Computed values

Calculations on N incorporated on the C sublattice adjacent to Be incorporated on the Si sublattice in 4H-carborundum (4H polytype, charge 0, spin 1/2, on the hexagonal site of C and the hexagonal site of Si, about Cs symmetry, nucleus: Be with 2 C at 1.81 to 1.82 Å and 1 N at 1.89 Å, part of the defect, 2.22 Å from the atom with the most spin) with HSE06 (remark: the sign means little, as η is near 1) yield a quadrupole coupling eQVzz/h of ⁹Be of 1.34 MHz and a field-gradient asymmetry η of 0.93.
With r2SCAN, we obtain for an O atom (bonded to 1 Ga and 2 Zn; 3.77 Å from the defect) at an O vacancy holding one H (charge -1; as H on metal; the missing O was bonded to 1 Ga and 3 Zn; nearest metals Ga at 1.8 Å, Zn at 2.1 Å, Zn at 2.2 Å, Zn at 2.8 Å and Zn at 3.2 Å) in amorphous gallium zinc oxide with an atomic Ga:Zn ratio of 1:2 (remark: such values missed their lab check; a learned potential made the glass; metals trap two of the electrons, and in HSE06 such forms are almost never as stable as charge +1; the sign means little, as η is near 1) a quadrupole coupling C_Q of ¹⁷O of 4.65 MHz and a field-gradient asymmetry η of 0.95.
With r2SCAN, we obtain for an O atom (bonded to 4 In; 3.30 Å from the defect) at an O vacancy (charge +2; the missing O was bonded to 3 In and 2 Zn; nearest metals In at 2.3 Å, Zn at 2.5 Å, In at 2.5 Å, Zn at 2.5 Å and In at 2.6 Å) in amorphous indium gallium zinc oxide with an atomic ratio of In:Ga:Zn = 4:1:1 (remark: such values missed their lab check; a learned potential made the glass; includes a lasting rearrangement of the glass) a quadrupole coupling C_Q of ¹⁷O of -2.15 MHz and a field-gradient asymmetry η of 0.87.
Calculations on the reaction HCOOH* → COOH* + H* on Rh(211) precovered with 5.6 Cl per nm² (1.07 nm² cell) with harmonic transition-state theory on r2SCAN+rVV10//rev-vdW-DF2 (remark: the same calculation in rev-vdW-DF2 missed its lab check on clean surfaces' barriers; the barrier may be too high, as the path starts above the reactants' lowest state; the slab's lower magnetic state isn't used) yield a log10 of the forward rate constant in s⁻¹ (200 °C) of 6.9, a log10 of the forward rate constant in s⁻¹ (300 °C) of 7.8 and a log10 of the forward rate constant in s⁻¹ (400 °C) of 8.4.